DFT results

With PBEsol on HSE06 geometries, we obtain for Mg on Hf's site next to Sc on Hf's site in monoclinic HfO2 (P21/c) (charge 0, spin 1/2, about C1 symmetry, nucleus: Sc with 7 O at 2.10 to 2.28 Å, part of the defect, 2.28 Å from the atom with the most spin) (remark: transition-metal guests' couplings missed their lab check) an isotropic ⁴⁵Sc hyperfine coupling a of -3.82 MHz and an axial ⁴⁵Sc hyperfine coupling b (A∥ = a + 2b) of 0.76 MHz.
With DD-PBE0 on HSE06 geometries, we obtain for a defect pair of Sc incorporated on the Zr sublattice and Y incorporated on the Zr sublattice in monoclinic zirconium oxide (#14) (charge -1, spin 1/2, about C1 symmetry, nucleus: Sc with 7 O at 2.08 to 2.28 Å, part of the defect, 2.15 Å from the atom with the most spin) (remark: transition-metal guests' couplings missed their lab check; this charge is never the stable one) an isotropic ⁴⁵Sc hyperfine coupling a of -12.8 MHz and an axial ⁴⁵Sc hyperfine coupling b (A∥ = a + 2b) of 0.34 MHz.
Calculations on Sc on Si's site next to interstitial O in 4H-SiC (P63mc) (4H polytype, charge 0, spin 1/2, on the quasi-cubic site of Si, about Cs symmetry, nucleus: Sc with 1 O at 2.03 Å and 5 C at 2.08 to 2.77 Å, part of the defect, 2.42 Å from the atom with the most spin) with PBEsol on HSE06 geometries (remark: transition-metal guests' couplings missed their lab check) yield an isotropic ⁴⁵Sc hyperfine coupling a of -20.1 MHz and an axial ⁴⁵Sc hyperfine coupling b (A∥ = a + 2b) of 4.40 MHz.